hexagonal La2O3 (P-3m1), Si on La's site, net spin 1 μB at charge 0 and 0 μB at charge -1, in a metastable form at charge -1 / hybrid DFT (HSE06) (remark: one charge is never the lowest (negative U); depends on the cell's size; from an extrapolated curve; such barriers missed their lab check, and real ones can be far lower) / classical activation energy for electron capture at charge 0, from the CC diagram: 0.04 eV / E_b (Marcus), electron capture, q = 0: 0.04 eV
rutile SnO2(110) fluorinated to a coverage of 9.3 F atoms/nm², ligand transfer F* + Si(CH3)4 → CH3* + SiF(CH3)3, which hands CH3 to a top Sn atom (originally bonded to 5 O and 1 F), 1.29 nm² supercell / RPBE//r2SCAN+rVV10 (remark: not checked against measurements; sensitive to the slab's thickness) / adsorption energy E_ads prior to reaction, with negative values for exothermic adsorption: 0.15 eV / energy of reaction from the isolated reactants to the adsorbed products, without desorption: 0.52 eV / overall reaction energy for the lowest-energy surface structure found, separated reactants to separated products: -0.97 eV
amorphous Ga-Zn-O with Ga:Zn = 5:1, O atom (bonded to 3 Ga; 3.24 Å from the defect) at interstitial H (charge -1; as a hydroxyl; nearest metals Ga at 2.4 Å, Ga at 2.5 Å, Ga at 2.5 Å, Ga at 2.7 Å and Ga at 2.9 Å) / LAK on r2SCAN geometries (remark: such values missed their lab check; a learned potential made the glass; metals trap two of the electrons; includes a lasting rearrangement of the glass) / ¹⁷O quadrupole coupling C_Q (eQV_zz/h): 3.74 MHz
adsorbate-free Mo (110) facet, surface Mo atom (bonded to 10 Mo, and to C and Hf of the adsorbate; 0.1 Å above the adsorbate-free surface's top heavy atom) beside intact adsorbed Hf(MeCp)2Me(OMe), adsorbed at a surface density of 0.65 × 10¹⁴ per cm² / PBEsol ΔSCF on r2SCAN+rVV10 geometries (remark: its lab check passed, but had no case like this; partly dissociated, with a bond stretched by over 18%; at best metastable, as a reacted form is lower) / Mo 3d5/2 binding energy (referenced to the Fermi level, calibrated to one measured line): 227.70 eV / Mo 3d5/2 core-level shift with respect to the substrate line: -0.19 eV
gas-phase activation of CH4 by Rh(Me-amd)(CO) to give the oxidative addition product RhH(Me-amd)(CH3)(CO), Me-amd: N,N'-dimethylacetamidinate / ωB97X-D3(BJ) / ΔS_rxn at 298 K and 1 bar: -131.6 J/(mol K) / zero-point energy correction to the reaction enthalpy: -0.8 kJ mol⁻¹
GaAs, As–O defect pair (As_Ga–O_As), charge 0, spin 1/2, about C3v symmetry, nucleus: O with 3 Ga at 1.98 Å, part of the defect, 3.11 Å from the atom with the most spin / hybrid DFT (HSE06) (remark: this charge is never the stable one; the cell is far too small for this state) / Fermi contact hyperfine coupling a_iso of ¹⁷O: -177 MHz / anisotropic part b of the ¹⁷O hyperfine interaction (A∥ = a_iso + 2b): -1.86 MHz / ¹⁷O nuclear quadrupole coupling e²Qq/h: 8.13 MHz / electric field gradient asymmetry parameter: 0.00 / N↑ − N↓ in the atom's Voronoi cell: 0.040 electrons / site-projected net spin of s character (PAW sphere): 0.018 electrons
ScAl (Pm-3m), free-standing 3.02 nm thick (111) film, 31 atomic layers thick, Al-terminated top and bottom, current in the [10-1] direction at 300 K, site-projected within atomic spheres / DFT (r2SCAN) / relative contribution of atomic layer 1 from the top (aluminum) to the ballistic conductance: 1.4 % / relative contribution of atomic layer 2 from the top (scandium) to the ballistic conductance: 5.0 % / relative contribution of atomic layer 3 from the top (aluminum) to the ballistic conductance: 0.3 % / relative contribution of atomic layer 4 from the top (scandium) to the ballistic conductance: 4.9 % / relative contribution of atomic layer 5 from the top (aluminum) to the ballistic conductance: 0.6 % / relative contribution of atomic layer 6 from the top (scandium) to the ballistic conductance: 5.3 %
Rh(CH2CHCH2)(CO) + SiH2Cl2 → Rh(CH2CHCH2)(SiH2Cl)Cl(CO) (gas phase, oxidative addition) / PW6B95-D3(BJ)//ωB97X-D3(BJ) (remark: the same calculation in ωB97M-V missed its lab check on transition metals' reaction enthalpies; an atom bridges the metal and another atom in the product) / enthalpy change from reactants to products at 298 K: -101.6 kJ mol⁻¹
bare Si0.5Ge0.5(100) slab with surface dimers buckled in a p(2 × 2) pattern, C atom (bonded to 3 H and C) of intact adsorbed EtOH, adsorbed at a surface density of 0.82 × 10¹⁴ per cm² / HSE06 ΔSCF on r2SCAN+rVV10 geometries (remark: not checked against measurements; one random arrangement of the alloy) / C 1s XPS binding-energy shift relative to C bonded to 3 H and C in ethanol vapor: -0.01 eV
GeS2 (amorphous), reaction S-S + NH3 → S-NH2 + H-S of one molecule with one S-S bond, at one typical 2.02 Å bond, attacked S bonded to 1 S and 1 Ge, leaving S bonded to 1 S and 1 Ge at 105° to the bond / r2SCAN+rVV10 (remark: this method missed its lab check on reaction energies; a learned potential made the glass) / Gibbs free energy of reaction at 25 °C with each gas at 1 bar: 0.78 eV / Gibbs free energy of reaction at 400 °C with each gas at 1 bar: 1.32 eV / Gibbs free energy of reaction at 900 °C with each gas at 1 bar: 1.97 eV
polar orthorhombic (Pca21) ZrO2 with Y on 3.12% of the cation sites and Cl on 1.56% of the anion sites, stress-free, one quasi-random Zr31YO63Cl cell, uniform polarization reversal with oxygen crossing the cation planes, through Pbcm / DFT (LDA) (remark: not checked against measurements) / ferroelectric switching energy barrier: 125.6 meV per formula unit / energy offset of the reversed-polarization state from the starting state, without dopant migration: 4.6 meV per formula unit / P_s along c (ΔP/2): 64.1 μC/cm2
AlN, Ca–H defect pair (Ca_Al–H_i), spin-1/2 center with charge -1, near-Cs symmetry / r2SCAN on HSE06 geometries (remark: this charge is never the stable one) / total spin population on the Al atoms: 0.07 electrons / total spin population on the Ca atoms: 0.00 electrons / total spin population on the H atoms: 0.48 electrons / total spin population on the N atoms: 0.45 electrons
SiO2/Si3N4 interface, N atom (bonded to 2 Si at 1.63 Å with an angle of 121°; 3.8 Å from the defect's centre; 3.4 Å into the amorphous Si3N4 from the interface) at a Si dangling bond (backed by three N) with B in place of the Si (charge -2; 6.6 Å into the amorphous Si3N4 from the interface) in a stack / hybrid DFT (HSE06) (remark: one small model of the interface; its carriers may lie in a trap of the stack's own) / nitrogen partial atomic charge (IAO scheme, ground state): -1.20 e
Rh(CF3C(O)CC(CF3)O)(CO)2* → Rh(CO)2* + CF3C(O)CC(CF3)O* on Rh(100) / harmonic transition-state theory on optB88-vdW//rev-vdW-DF2 (remark: the same calculation in rev-vdW-DF2 missed its lab check on barriers; only an estimate, as no saddle converged) / lg(k_fwd/s⁻¹) at 200 °C: 7.1 / lg(k_fwd/s⁻¹) at 300 °C: 8.1 / lg(k_fwd/s⁻¹) at 400 °C: 8.8 / log10(k_rev/s⁻¹) at 300 °C, per site at unit coverages: 3.7
layered hexagonal (held flat) Al0.75Sc0.25N with Mg on 4.17% of the cation sites and Hf on 4.17% of the cation sites, stress-free, one quasi-random Al32Sc12Hf2Mg2N48 cell / r2SCAN+rVV10 (remark: not checked against measurements) / energy difference from the wurtzite phase, E − E_wurtzite: 80.4 meV per formula unit
interstitial hydrogen in low-density amorphous InGaZnO4 (5.24 g/cm³), 168-atom cell, configuration 5 / HISS + transition-state theory with r2SCAN prefactors (remark: a learned potential made the glass; the activation energy is too high, to judge by measurements) / log10 of the effective defect diffusivity in cm²/s at 100 °C, Fermi level at the conduction band minimum, including trapping at charge -1: -17.3 / log10 of the effective defect diffusivity in cm²/s at 200 °C, Fermi level at the conduction band minimum, including trapping at charge -1: -13.9 / log10 of the effective defect diffusivity in cm²/s at 300 °C, Fermi level at the conduction band minimum, including trapping at charge -1: -11.7 / log10 of the effective defect diffusivity in cm²/s at 400 °C, Fermi level at the conduction band minimum, including trapping at charge -1: -10.1